With rSCAN, we obtain for a neutral Zr vacancy in D023 ZrAl<sub>3</sub> (Al-rich environment, 40 atoms per supercell) (remark: doubtful: it includes the strain energy of another functional's geometry) a formation energy of 0.72 eV.
Calculations on monoclinic Ti<sub>3</sub>VO<sub>8</sub> [Cm] with PET-OMat-S+D3(BJ) (machine-learned potential) yield a shear modulus (Hill average) of 57.84 GPa, a Young's modulus (Hill average) of 156.3 GPa, a Poisson's ratio (Hill average) of 0.351, a longitudinal speed of sound in a polycrystal of 8.239 km/s, a transverse speed of sound in a polycrystal of 3.944 km/s and an elastic Debye temperature of 576.7 K.
Calculations on Cs incorporated on the Ba sublattice in frankdicksonite (BaF<sub>2</sub>) (with 25% cesium) with PBE yield a lattice constant a of 6.398 Å, a mean distance from the doped site to its 8 nearest neighbours of 2.919 Å and a change in volume per atom of 6.307 %.
Calculations on a beta-FeB(001) slab [Pnma] (4.0 Å thin film) with PBEsol yield a net magnetic moment of 1.00 μB/atom.
With PBEsol, we obtain for orthorhombic Sr<sub>3</sub>CaZn<sub>2</sub>N<sub>4</sub> [Amm2] a mean electron effective mass of 0.34 m_e.
With HSE06+D3(BJ), we obtain for a trigonal ordered Ga<sub>0.5</sub>Al<sub>0.5</sub>P(11-20) slab [P3m1] (3.8 Å thin film) an ionization energy of 6.38 eV.
Calculations on a trigonal HfSiC<sub>2</sub>(11-20) slab [P3m1] (6.7 Å thin film) with PET-OMAD-S (machine-learned potential) yield a surface energy of 1.63 J/m2.
With PBE+D3(BJ), we obtain for orthorhombic Ta<sub>2</sub>WMoS<sub>8</sub> [Pmm2] a lattice constant a of 3.226 Å, a lattice constant b of 12.02 Å and a lattice constant c of 5.592 Å.
Calculations on an orthorhombic Sc<sub>4</sub>AlInN<sub>6</sub>(010) slab [Cmmm] (13.4 Å thin film) with PBEsol (remark: doubtful: it includes the strain energy of another functional's geometry) yield a surface energy of 1.16 J/m2.
Calculations on an orthorhombic ordered SnS<sub>0.5</sub>Se<sub>0.5</sub>(100) slab [Pmn2<sub>1</sub>] (8.2 Å thin film) with PBE yield a surface energy of 0.30 J/m2.
With PBEsol, we obtain for CoZnAsBr [R3m] a lattice constant a of 3.499 Å, a lattice constant c of 22.10 Å, a density of 5.937 g/cm³, a mean distance to the nearest neighbour of 2.313 Å and a shortest distance between two atoms of 2.244 Å.
With PBEsol, we obtain for Ti substituting for Zr in HfZrCN [R3m] (1 in 7) a substitution energy of 0.44 eV.
With PBE, we obtain for a trigonal RhRu<sub>2</sub>(10-10) slab [P-3m1] (11.7 Å thin film) a work function of 4.64 eV.
With PBEsol, we obtain for Bi incorporated on the Ge sublattice (site 3 of 4) in trigonal ordered Sn<sub>0.125</sub>Si<sub>0.375</sub>Ge<sub>0.5</sub> [P3m1] (on 1 of 16 sublattice sites) a substitution energy of 1.18 eV.
With LDA, we obtain for a two-dimensional structure of tetragonal PbSnO<sub>2</sub> [P4mm] (thickness of 5 layers) (remark: doubtful) a work function of 5.35 eV.
With PBEsol, we obtain for Sn incorporated on the P sublattice in beta-CrPO<sub>4</sub> (with 16.7% tin) (remark: not the ground state) a net spin moment of the cell of 17 μB and a largest spin moment on one atom of 2.750 μB.
Calculations on a tetragonal MoB(110) slab (6.6 Å thin film) with PBEsol yield a density of states within about 0.4 eV of the Fermi level of 0.502 states/eV per atom.
Calculations on a rhombohedral ordered Hf<sub>0.5</sub>Zr<sub>0.5</sub>C(11-20) slab [R-3m] (8.3 Å thin film) with PET-OMat-S (machine-learned potential) yield a surface energy of 3.21 J/m2.
Calculations on HfZrGeSi3 [C2] with PBEsol yield a mean distance from Zr to its 10 nearest neighbours of 2.821 Å.
With SevenNet-0 (machine-learned potential), we obtain for a monoclinic SiGe<sub>2</sub>N<sub>4</sub>(010) slab [P2<sub>1</sub>/m] (7.6 Å thin film) a surface energy of 2.03 J/m2.
With PBEsol, we obtain for a cubic Rb<sub>2</sub>SbBr<sub>6</sub>(111) slab [Fm-3m] (6.1 Å thin film) a density of states within about 0.2 eV of the Fermi level of 0.326 states/eV per atom.
Calculations on Cd incorporated on the Ga sublattice in β-GaSe [P6<sub>3</sub>/mmc] (on 1 of 16 sublattice sites) with LDA (remark: doubtful: it includes the strain energy of another functional's geometry) yield a substitution energy of 1.03 eV.
With HSEsol, we obtain for an orthorhombic AlNbO<sub>4</sub>(010) slab [Pnc2] (9.2 Å thin film) an ionization energy of 8.45 eV.
Calculations on a neutral Mo vacancy in ScTaMo4 [F-43m] (24-atom cell, from the pure elements) with PBE yield a formation energy of 2.89 eV.